rhombohedral PuGa3 | r²SCAN | magnetization M: 0.00 Bohr magnetons per atom